Computed values

β-Si<sub>3</sub>N<sub>4</sub>, substitutional Pt impurity at the Si site (Pt<sub>Si</sub>), charge +1, spin 1/2, about Cs symmetry, nucleus: N with 2 Si at 1.76 Å and 1 Pt at 2.00 Å, 2.0 Å from the atom with the most spin / PBEsol on HSE06 geometries / isotropic part of the nitrogen-14 hyperfine tensor: 2.21 MHz / nitrogen-14 anisotropic hyperfine parameter (A∥ − a)/2: 5.93 MHz / e²Qq/h (¹⁴N): 3.65 MHz / Voronoi spin population of the atom: 0.114 electrons